a free-standing (001) film of 6 cation layers cut from tetragonal (P42/nmc) HfO2, indexed on a 3.6 × 3.6 × 5.2 Å cell, at +1.5% biaxial strain, bare
functional: r2SCAN+rVV10
remark: not checked against measurements; it may have no barrier to the lower form; only metastable
mean effective coordination number CN_eff for cation plane 1 from the top surface and its counterpart from the bottom surface: 4.8
mean effective coordination number CN_eff for cation plane 2 from the top surface and its counterpart from the bottom surface: 5.9
mean effective coordination number CN_eff for cation plane 3 from the top surface and its counterpart from the bottom surface: 6.0

free-standing (-101) slab of monoclinic (P21/c) ZrO₂ with 8 cation layers, H₂O adsorbed on both faces, 2 per 35 Å² on each
functional: r2SCAN+rVV10
remark: not checked against measurements
mean effective coordination number CN_eff for cation plane 1 from the top surface and its counterpart from the bottom surface: 6.2
mean effective coordination number CN_eff for cation plane 2 from the top surface and its counterpart from the bottom surface: 6.8
mean effective coordination number CN_eff for cation plane 3 from the top surface and its counterpart from the bottom surface: 6.7
mean effective coordination number CN_eff for cation plane 4 from the top surface and its counterpart from the bottom surface: 6.7